(101) surface of α-cristobalite SiO₂ with 4.9 Q³ silanols per nm², reaction O-SiH3* + MeOH → O-SiH2(OMe)* + H2 (co-reactant's ligand exchange; following O-H* + SiH3(NiPr2) → O-SiH3* + HNiPr2; the grafted Si is bonded to one O of the surface), 1.63 nm² surface cell
functional: r2SCAN+rVV10
Si-O distance at the transition state (a bond that the reaction forms): 1.77 Å
H-O distance at the transition state (a bond that the reaction forms): 1.33 Å
H-H distance at the transition state (a bond that the reaction forms): 1.04 Å
O-H distance at the transition state (a bond that the reaction breaks, shorter of two): 1.09 Å
O-H distance at the transition state (a bond that the reaction breaks, longer of two): 1.18 Å
Si-H distance at the transition state (a bond that the reaction breaks): 1.78 Å